compound	symmetry	system	functional	result
AuRb(1 1 0) slab	#221	film 14.8 angstroms in thickness	DFT-PBE	VBM depth below vacuum 3.57 eV
hexagonal MoTe<sub>2</sub>	-	nanosheet, 1 monolayer	LDA (VWN)	hole effective mass m<sub>h</sub>* harmonically averaged over directions 0.697 mₑ